Simulation summary

formula  symmetry  functional  result  lab value
Cs1 H1 S1  #87  r²SCAN+rVV10  enthalpy of formation -0.97 eV per atom  Cs1 H1 S1 (Pm-3m): formation enthalpy = -263 kJ/mol (298 K)
Co1 Cu5 Li6 O12  #12  r2SCAN meta-GGA  ρ 4.53 g/cm3; ΔE vs. competing phases 41 meV atom⁻¹; cohesion energy 4.12 eV per atom; density of states at the Fermi level 0.30 per eV per atom  -
Be2 Dy1 Pd3  #191  r2SCAN meta-GGA  enthalpy of formation -0.72 eV per atom  -
BaZn2N2  P-3m1  r2SCAN meta-GGA  calculated E<sub>g</sub> 1.17 eV  -
C1 F1 K3 O3  #160  HSE06 hybrid DFT  calculated E<sub>g</sub> 5.73 eV  -
Li1 Sc4 Se5  #166  r²SCAN+rVV10  volume per atom 20.2 Å³ per atom  -
Au1 Cl3 Rb1  #12  r²SCAN, averaged at 300 K  average effective mass of holes 0.56 m₀  -
Ba1 Bi1 Cd1 F1  #129  r2SCAN meta-GGA  net spin moment 0.00 μB per atom  -